First-principles data

With collision-limit rate theory on ωB97M-V//ωB97X-D3(BJ), we obtain for the homogeneous gas reaction in which HfHF3 and AlH3 swap ligands to yield HfH2F2 and AlH2F (remark: not checked against measurements; no saddle was found, and the real rate may be far lower; the pair may be trapped as a complex) a log₁₀ of the upper-bound fraction of reactive collisions at 100 °C (infinite-pressure limit) of -5.1, a log₁₀ of the upper-bound fraction of reactive collisions at 200 °C (infinite-pressure limit) of -3.8, a log₁₀ of the upper-bound fraction of reactive collisions at 300 °C (infinite-pressure limit) of -3.1 and a log₁₀ of the upper-bound fraction of reactive collisions at 400 °C (infinite-pressure limit) of -2.5. Calculations on a surface Ga atom (bonded to 3 N, and to C of the adsorbate; 0.1 Å above the adsorbate-free surface's top heavy atom; one of 2 alike) beside intact adsorbed hexafluorobutadiene on bare GaN(10-10) (coverage 1.01 per nm²) with PBEsol ΔSCF on r²SCAN+rVV10 geometries (remark: its lab check passed, but had no case like this; its calibration, in a metal, may not carry over) yield a Ga 2p3/2 BE (vs. E_vac of the adsorbate-free surface, one-point calibration to experiment) of 1121.74 eV. With DFT-PBEsol, we obtain for randomly distributed substitutional S on Rh sites in Rh (rhodium) (Fm-3m) (2.9 for every 100 atomic sites of the perfect crystal) (remark: not fully relaxed) an atomic RMSD from ideal lattice sites of 0.10 Å and a largest principal lattice strain in any cell vs. the perfect crystal at the same volume (±2 points) of 0.1 %. With r²SCAN+rVV10, we obtain for the etch step *AlCl2 + HCl(g) → *AlCl2-Cl + H (on 1 N), where Cl is shared with Al (HCl splitting its H-Cl bond; once the site has reacted with 2 HCl) on pristine AlN(10-10) (0.93 nm² supercell) (remark: the reference surface relaxed to a lower form; the site starts with other ligands than the equation's) a slab valence band maximum (VBM) including surface states, relative to vacuum, before reaction of -6.80 eV and a vacuum-referenced lowest unoccupied eigenvalue of the slab prior to the step of -3.59 eV. With DFT-r2SCAN, we obtain for an O atom (bonded to 1 In, 2 Ga and 1 Zn; 2.88 Å from the defect) at an O vacancy holding one H (charge -1; as H on metal; the missing O was bonded to 2 In and 1 Zn; nearest metals In at 1.5 Å, In at 1.8 Å, Zn at 2.1 Å, Ga at 3.3 Å and Zn at 3.5 Å) in low-density amorphous InGaZnO4 (5.24 g/cm³) (remark: such values missed their lab check; a learned potential made the glass; it may ionize in a larger cell; metals trap two of the electrons, and in HSE06 such forms are almost never as stable as charge +1) a C_Q(¹⁷O) of 4.06 MHz and a ηQ of 0.67. Calculations on Ti-site Li in titanium aluminum carbide (Ti2AlC) (P63/mmc) with DFT-r2SCAN (remark: a structure wasn't relaxed in its final electronic state) yield a Bader charge on Li of 0.85 e, a local magnetic moment on Li of 0 Bohr magnetons, a V_rel of 1.0 Å³ and a d_min(Li-C) of 2.17 Å. With r²SCAN-D4//ωB97X-D3(BJ), we obtain for the reaction Fe(CO)4(N2)(g) + e⁻ → Fe(CO)3(N2)⁻(g) + CO⁺(g) + e⁻ (remark: not checked against measurements; the double hybrid and the other functionals disagree) a 0 K thermochemical threshold energy of 13.05 eV. With DD-PBE0 on HSE06 geometries, we obtain for the complex formed by Zr-site Al and Hf-site W in ordered Hf0.5Zr0.5O2 (Pc) (polar orthorhombic phase, Hf and Zr in alternate (001) planes, charge -2, spin 3/2, about C1 symmetry, nucleus: O with 1 Al at 1.87 Å, 1 W at 2.09 Å and 1 Zr at 2.15 Å, 2.09 Å from the atom with the most spin) an isotropic part of the ¹⁷O hyperfine tensor of -4.34 MHz, an anisotropic ¹⁷O hyperfine coupling constant b (A∥ = a + 2b) of 3.01 MHz, an e²qQ/h for ¹⁷O of 3.32 MHz and a local spin population from Voronoi analysis of 0.123 electrons. With ωB97M-V//ωB97X-D3(BJ), we obtain for the gas-phase dissociative ionization e⁻ + Te(NMe2) → Te + NMe2⁺ (rearranged) + 2 e⁻ (remark: not checked against measurements) a 0 K thermochemical threshold energy of 7.59 eV. With r²SCAN-D4/SMD//B3LYP-D4, we obtain for the wet-etch step in which aqueous F⁻ breaks the Ti-O bond of the TiO2 cluster model Ti(OH)3-OTi(OH)3 (no added explicit waters, c(etchant) = 1 mol dm⁻³, path starting with coordination of the new group to the metal) (remark: this method missed its lab check; includes the metal's uptake of water; the metal may hold too few waters; with so few waters the separated reactants lie too high, so the etchant seems too reactive; forms with a further bridge, which can be much lower, were left out) a Gibbs free energy of the reactant complex relative to the separated reactants at 25 °C of -83.9 kJ/mol, a G_rel of the 1st TS (forming Ti–F bond, 25 °C, zero at separated reactants) of -67.2 kJ/mol, a free energy at 25 °C of the intermediate with the bond unbroken and a new non-aqua ligand on the metal centre, relative to the isolated reactants of -100.2 kJ/mol, a Gibbs energy at 25 °C of the second transition state, where the titanium–oxygen bond breaks, referenced to infinitely separated reactants of -53.7 kJ/mol and a product-complex free energy at 25 °C, referenced to the free reactants of -72.0 kJ/mol. With HSE06 ΔSCF on r²SCAN geometries, we obtain for a Ga atom (neighbours O at 1.90, 1.90, 1.95, 1.95 and 1.96 Å; nearest metal Ga at 2.97 Å; 3.22 Å from the defect) at interstitial H (charge +1; as a hydroxyl; nearest metals Ga at 2.5 Å, Ga at 2.5 Å, Ga at 2.7 Å, Ga at 2.9 Å and Ga at 3.1 Å) in amorphous form of Ga2O3 (remark: not checked against measurements; a learned potential made the glass; without the cell's charged background, about 0.2 eV higher per unit of positive charge) a Ga 2p binding energy relative to the average for gallium in the defect-free film of 0.22 eV. Calculations on S-site C in ordered ZnSe0.25S0.75 (P-43m) (ordered phase of the alloy) with DFT-HSE06 yield a C–Zn nearest-neighbour bond length for charge 0 of 2.11 Å, a magnitude of the C displacement from its lattice site for defect charge 0 of 0.01 Å, a C–Zn nearest-neighbour bond length for charge -1 of 2.01 Å, a magnitude of the C displacement from its lattice site for defect charge -1 of 0.01 Å, a C–Zn nearest-neighbour bond length for charge -2 of 1.94 Å and a magnitude of the C displacement from its lattice site for defect charge -2 of 0.00 Å.